DFT results

Compound	Space group	Case	Functional	Remark	Result
gas-phase oxygen transfer Ir(acac) + N2O → IrO(acac) + N2	-	acac: acetylacetonate	PBE0-D3(BJ)//ωB97X-D3(BJ)	the same calculation in ωB97M-V missed its lab check on activation energies; strong spin-orbit coupling is left out	H(TS) − H(separated reactants) at 298 K on the singlet (S = 0) surface -67.0 kJ mol⁻¹
interstitial H in amorphous In-Ga-Zn-O with an In:Ga:Zn atomic ratio of 2:1:3	-	charge +1, hydroxyl O bonded to Zn at 2.01 and 2.06 Å and In at 2.14 Å, next O at 1.66 Å from H	r²SCAN	a learned potential made the glass; this method's wavenumbers just missed their lab check	harmonic vibrational frequency of the O-H stretch 2998 cm⁻¹; d(O–H) 1.002 angstrom; Bader charge of the hydrogen atom 0.63 e
clean Mo(110)	-	reaction [C5H7O2]* + Mo(MeCp)(CO)2(NO) → [C5H7O2]Mo(MeCp)(CO)(NO)* + CO (Mo(MeCp)(CO)2(NO) = dicarbonyl(methylcyclopentadienyl)(nitrosyl)molybdenum) at a full inhibitor layer of acetylacetone (enol) (bound by Hacac → C5H7O2* + ½ H2; 3.3 per nm²), at a gas pressure of 10 Pa, in a 1.54 nm² simulation cell	transition-state theory on rev-vdW-DF2//r2SCAN+rVV10	not checked against measurements; an unconfirmed saddle; with estimated vibrations	log10 of the first-order rate constant for reaction of the adsorbed species, in s⁻¹, at 250 °C -14.7
amorphous In-Ga oxide (In:Ga = 1:2)	-	O atom (bonded to 4 Ga; 2.42 Å from the defect) at interstitial H (charge -1; as H on metal; nearest metals Ga at 1.5 Å, Ga at 2.1 Å, In at 2.8 Å, Ga at 2.8 Å and In at 2.9 Å)	r²SCAN	not checked against measurements; a learned potential made the glass; usually not the lowest form at this charge; without the cell's charged background, about 0.2 eV higher per unit of positive charge; with the core hole its sign may differ	O 1s binding energy shift without final-state effects, relative to the O average in the defect-free film -0.23 eV; initial-state O 1s core-level shift (CLS) from the same atom's binding energy in the pristine structure -0.18 eV
pair of neutral Ga and Ru atoms in vacuum	-	lowest-energy electronic state found	scalar-relativistic r2SCAN	-	E(HOMO) at a distance of 0.3 Å -4.34 eV; E(HOMO) at a distance of 0.35 Å -5.16 eV; E(HOMO) at a distance of 0.4 Å -5.72 eV; E(HOMO) at a distance of 0.45 Å -4.97 eV; E(HOMO) at a distance of 0.5 Å -4.26 eV; E(HOMO) at a distance of 0.6 Å -4.33 eV
α-quartz SiO2	No. 154	F_i–F_i pair, charge -1, spin 1/2, about C1 symmetry, nucleus: O with 2 Si at 1.61 to 1.62 Å, 2.61 Å from the atom with the most spin	HSE06	this charge is never the stable one; HSE06, which gave the structure, may spread the hole too far	p contribution to the site's PAW-sphere spin magnetisation 0.021 electrons
gas-phase reaction Hf(OiPr)4 + NH3 → Hf(NH2)(OiPr)3 + iPrOH	-	-	PBE0-D3(BJ)	not checked against measurements; the saddle lies below the separated products; the barrier from the reactants' complex may be much higher	enthalpy of activation at 298 K (one step, relative to separated reactants) 32.5 kJ mol⁻¹; ΔS_act at 298 K, 1 bar (one step, reactants at infinite separation) -186 J/(mol K)
hydroxylated (-111) surface of monoclinic HfO2 with 2.3 terminal and 2.3 bridging OH groups per nm²	-	O atom (bonded to C and Si, and to Hf of the surface; one of 2 alike) of intact adsorbed Si(OEt)4, surface coverage 0.76 nm⁻²	r2SCAN ΔSCF on r2SCAN+rVV10 geometries	its lab check passed, but had no case like this	O 1s core-electron binding energy (CEBE) from the adsorbate-free substrate's vacuum level on a scale anchored to one measured line 536.75 eV; ΔEB(O 1s) relative to the substrate line 1.54 eV; O 1s initial-state shift vs. the substrate line 0.63 eV; final-state term of ΔEB(O 1s) relative to the substrate peak 0.91 eV
clean Ru(0001)	-	reaction PhCOOH → C7H5O2* + H* (by C-H scission; PhCOOH = benzoic acid), at a gas pressure of 10 Pa, in a 1.01 nm² simulation cell	transition-state theory on optB88-vdW//r2SCAN+rVV10	r2SCAN+rVV10 missed its lab check on sticking probabilities; with estimated vibrations	log10 of the first-order rate constant for reaction of the adsorbed species, in s⁻¹, at 250 °C 5.7
gas-phase reaction Si(nPr)Cl3 + HF → SiFCl3 + C3H8	-	-	CCSD(T)//PBE0-D3(BJ)	not checked against measurements; the barrier from the reactants' complex may be much higher	enthalpy of activation at 298 K (one step, relative to separated reactants) 179.7 kJ mol⁻¹
a-InGaZnO (In:Ga:Zn = 5:1:6)	-	O atom (bonded to 1 In, 1 Ga and 1 Zn; 3.06 Å from the defect) at an O vacancy (charge 0; the missing O was bonded to 2 In and 2 Zn; nearest metals Zn at 1.7 Å, In at 1.8 Å, In at 2.0 Å, Zn at 2.4 Å and Zn at 3.1 Å)	r²SCAN	such values missed their lab check; a learned potential made the glass; the sign means little, as η is near 1	nuclear quadrupole coupling constant C_Q of ¹⁷O -3.62 MHz; ηQ 0.98
Si(001)-(2×1) slab with the remaining surface sites passivated by hydrogen	-	band of the bend of CH bonded to C and Si (the 3rd highest in wavenumber of 3 such; one mode per cell) at the reacting site after the step C2H2(g) → C2H2* (at the two atoms of one dimer (bare Si and bare Si)), 2.4 nm² supercell	PBEsol	not checked against measurements; the product may have lower forms; rough, from few k-points	integrated IR absorption intensity per cell, summed over both in-plane polarisations 540 km/mol
GaAs	F-43m	interstitial Zn at the Ga core of the 30° Shockley partial, Burgers vector 1/6⟨112⟩, line along ⟨110⟩, glide plane (111), core structure: glide set, with its core atoms paired along the line, one defect per 16.0 Å of line	HSE06 on r2SCAN geometries	not checked against measurements; includes the potential of a charged line, which depends on the cell	charge transition level ε(+2/0) at the dislocation core, relative to the bulk VBM 0.74 eV
gaseous MoF(OH)⁻	-	sextet, anion of: fluoro(hydroxo)molybdenum	PBE0-D3(BJ)//ωB97X-D3(BJ)	a ground state's spin is unsure	ΔE_elec (quartet − sextet) 0.20 eV
amorphous In-Ga-Zn oxide (In:Ga:Zn = 3:1:1)	-	O atom (of a hydroxyl; neighbours Ga at 1.94 Å (which has 4 O), Zn at 2.06 Å (4 O); H at 0.972 Å; 0.97 Å from the defect) at interstitial H (charge +1; as a hydroxyl; nearest metals Ga at 2.4 Å, Zn at 2.7 Å, Zn at 2.8 Å, Zn at 2.9 Å and Ga at 3.0 Å)	LAK with a full core hole on r2SCAN geometries	such values missed their lab check; a learned potential made the glass	E_onset(with defect) − E_onset(without defect) for the same atom's O K-edge absorption 1.74 eV; shift in the center of gravity of the O K-edge absorption relative to the same atom without the defect 0.93 eV
a-InGaZnO (In:Ga:Zn = 1:3:2)	-	O atom (bonded to 1 In, 1 Ga and 2 Zn; 2.98 Å from the defect) at interstitial H (charge -1; as H on metal; nearest metals Zn at 1.6 Å, Ga at 2.2 Å, Zn at 2.7 Å, Ga at 2.9 Å and In at 3.0 Å)	LAK on r2SCAN geometries	such values missed their lab check; a learned potential made the glass; usually not the lowest form at this charge	nuclear quadrupole coupling constant C_Q of ¹⁷O 3.08 MHz
gas-phase dissociative ionization e⁻ + AsH(NMe2) → As(NMe2)⁺ + H + 2 e⁻	-	-	CCSD(T)//ωB97X-D3(BJ)	not checked against measurements	thermochemical reaction threshold ΔE(0 K) 9.70 eV
gaseous TiF4(SMe2)⁺	-	doublet, in loosely held pieces, cation of: (dimethyl sulfide)tetrafluorotitanium	ωB97X-D3(BJ)	-	zero-point vibrational energy (ZPVE) 2.326 eV
the reaction cyclo[CH(O)CH2CH2CHCHCH2CH2CH]* → cyclo[CCH2CH2CH(O)CHCH2CH2CH]* + H* on Rh(211)	-	-	harmonic transition-state theory on RPBE//rev-vdW-DF2	-	log10 of the forward rate constant in s⁻¹ at 200 °C 9.0; log10 of the forward rate constant in s⁻¹ at 300 °C 9.7; log10 of the forward rate constant in s⁻¹ at 400 °C 10.2; log10(k_rev/s⁻¹) at 300 °C, per site at unit coverages 7.0
nitrogen in-diffusion at Pt(111)	-	θ_N = 4.2 nm⁻² (2 atoms/cell), least-bound adatom, IS: lowest on-surface minimum, FS: lowest subsurface minimum at depth ≤ 2.15 Å, rest of the adlayer still adsorbed	rev-vdW-DF2 + harmonic transition-state theory	not checked against measurements; metastable, as a structure with two adatoms bonded lies lower	log10 of the rate coefficient in 1/s at 200 °C 3.4; log10 of the rate coefficient in 1/s at 300 °C 5.0; log10 of the rate coefficient in 1/s at 400 °C 6.2
AlCl3/Ge(100)-(2×1) with SH and H on opposite ends of each dimer and every SH on the same side of the row	-	not dissociated, surface concentration 0.78E14 cm-2	HSE06-D3//r2SCAN+rVV10	not checked against measurements; counts from the monomer, though the vapour can be largely dimers	electronic adsorption energy ΔE_ads, exothermic negative -1.49 eV
wurtzite-structure GaN with 8.33% of its cation sites occupied by B	-	cell relaxed to zero stress, single Ga44B4N48 SQS, lowest-energy polarization inversion path found with no imposed uniformity, 48 f.u.	LDA	not checked against measurements	polarisation switching barrier 118.1 meV per formula unit
scission of the Si–N bond in a corner SiF-NH moiety of the Si4(NH)6 cage, a molecular model of silicon nitride with H substituents at the remaining corners, by H3PO4 in an aqueous medium	-	3 additional explicit H₂O, etchant at 1 mol L⁻¹, associative reaction path	ωB97M-V/C-PCM//B3LYP-D4	this method missed its lab check; in ωB97M-V/SMD it lies below a neighboring minimum, so is no barrier from that side	G_rel(TS2) at 25 °C (Si–N bond rupture, isolated reactants = 0) -13.0 kJ mol⁻¹
beta-Si3N4	No. 176	C_i defect, charge state +2, Cs symmetry	RPBE at r2SCAN's lattice	the structure may be metastable in r2SCAN	average distance between the defect C atom and 2 neighboring N atoms 1.405 angstrom